Calculated properties

Sr7LaO8 (space group Fm-3m) by PBEsol → phonon-limited resistivity along the most conductive direction at 300 K 34.68 μΩ cm, resistivity anisotropy ρ_max/ρ_min 1.00, Ziman resistivity ρ_e-ph at T = 77 K 2.87 μΩ cm, phonon-limited TCR at 300 K 0.411 % per K, Drude relaxation time at 300 K 16.9 fs, Drude plasma frequency ω_p from PBEsol 2.89 eV